DFT results

Within RPBE, the (110) surface plane of zinc-blende BePo is found to have a H adsorption energy (RPBE) of 0.76 eV.

Within RPBE, the (11-21) surface of U2Ru12Si7 in P-6 is found to have a H adsorption energy (RPBE) of -0.75 eV, a RPBE-calculated adsorption energy E_ads for CO of -1.884 eV and a RPBE-calculated ΔE_ads(H) − ΔE_ads(CO) of 1.13 eV.

Within RPBE, the (100) surface plane of rock-salt LaP in Fm-3m is found to have a H adsorption energy (RPBE) of 0.47 eV.

The (11-20) surface plane of CoFe6Ge in R-3m (slab: large) was studied in RPBE, where its H adsorption energy (RPBE) equals -0.61 eV, its RPBE-calculated adsorption energy E_ads for CH3 equals 0.56 eV and its RPBE-calculated ΔE_ads(H) − ΔE_ads(CH3) equals -1.18 eV.

The (113) surface plane of Cu5LaSi3 in Cmcm was studied in RPBE, where its H adsorption energy (RPBE) equals -0.387 eV.

The (116) surface plane of Ca2InP3Pt7 in I-4m2 was studied in RPBE, where its H adsorption energy (RPBE) equals -0.42 eV, its RPBE-calculated adsorption energy E_ads for CH3 equals 0.53 eV and its RPBE-calculated ΔE_ads(H) − ΔE_ads(CH3) equals -0.95 eV.

Within RPBE, the (010) surface plane of LaSn2 in Cmmm is found to have a H adsorption energy (RPBE) of 0.34 eV, a RPBE-calculated adsorption energy E_ads for OH of -0.86 eV and a RPBE-calculated ΔE_ads(H) − ΔE_ads(OH) of 1.19 eV.

Within RPBE, Hf5N2 in C2/c is found to have a H adsorption energy (RPBE) of -1.111 eV.

Within RPBE, the (001) surface plane of In5S7 in C2/m (remark: relaxed again to a volume 11% larger than its try's) is found to have a H adsorption energy (RPBE) of 0.09 eV, a RPBE-calculated adsorption energy E_ads for OH of 0.08 eV and a RPBE-calculated ΔE_ads(H) − ΔE_ads(OH) of 0.01 eV.

The (001) surface of La4Co2Sn5 in Amm2 was studied in RPBE, where its H adsorption energy (RPBE) equals -0.15 eV, its RPBE-calculated adsorption energy E_ads for OH equals -1.15 eV and its RPBE-calculated ΔE_ads(H) − ΔE_ads(OH) equals 1.00 eV.

The (131) surface plane of GeHfTi2 in Cmcm (slab: large) was studied in RPBE, where its H adsorption energy (RPBE) equals -1.08 eV.

Within RPBE, the (001) surface plane of Al2B4Cr3 in Immm (slab: large) is found to have a H adsorption energy (RPBE) of -0.51 eV, a RPBE-calculated adsorption energy E_ads for OH of -1.375 eV and a RPBE-calculated ΔE_ads(H) − ΔE_ads(OH) of 0.86 eV.

Within RPBE, the (10-10) surface of kotulskite (PdTe) in P63/mmc is found to have a H adsorption energy (RPBE) of 0.25 eV, a RPBE-calculated adsorption energy E_ads for CO of -0.353 eV and a RPBE-calculated ΔE_ads(H) − ΔE_ads(CO) of 0.60 eV.

Within RPBE, Ca5Ge6Pd6 in Im-3m (remark: −0.62 eV on another face) is found to have a H adsorption energy (RPBE) of -0.062 eV.

The (110) surface plane of NiPdSi2 in Pmc2_1 was studied in RPBE, where its H adsorption energy (RPBE) equals -0.50 eV.

Within RPBE, the (0001) surface plane of 1T-HfTe2 in P-3m1 is found to have a H adsorption energy (RPBE) of 1.10 eV, a N adsorption energy (RPBE) of 0.63 eV and a DFT-RPBE ΔΔE_ads(H − N) of 0.472 eV.

The (112) surface plane of Ca3P4Pd4 in Pmmm was studied in RPBE, where its H adsorption energy (RPBE) equals -0.14 eV.

The (112) surface plane of AlCuNi6 in P4/mmm was studied in RPBE, where its H adsorption energy (RPBE) equals -0.59 eV, its S adsorption energy (RPBE) equals -1.66 eV and its DFT-RPBE ΔΔE_ads(H − S) equals 1.08 eV.

Nb2NiSi2 in Immm was studied in RPBE (remark: −0.78 eV on another face), where its H adsorption energy (RPBE) equals -0.46 eV.

Ta5Nb5Mo2 in C2/m was studied in RPBE, where its H adsorption energy (RPBE) equals -0.869 eV.

Within RPBE, the (10-10) surface plane of Ga3MgSc5 in P6_3/mcm is found to have a H adsorption energy (RPBE) of -1.20 eV, a RPBE-calculated adsorption energy E_ads for OH of -2.71 eV and a RPBE-calculated ΔE_ads(H) − ΔE_ads(OH) of 1.51 eV.

The (041) surface plane of Al2FeNi5 in Pbam was studied in RPBE, where its H adsorption energy (RPBE) equals -0.70 eV, its RPBE-calculated adsorption energy E_ads for OH equals -0.40 eV and its RPBE-calculated ΔE_ads(H) − ΔE_ads(OH) equals -0.30 eV.

Within RPBE, the (101) surface plane of CaCu2Si in Pnma is found to have a H adsorption energy (RPBE) of -0.26 eV, a RPBE-calculated adsorption energy E_ads for OH of -0.99 eV and a RPBE-calculated ΔE_ads(H) − ΔE_ads(OH) of 0.73 eV.

Within RPBE, the (100) surface of SrPd2Ga3 in Cmcm is found to have a H adsorption energy (RPBE) of -0.12 eV.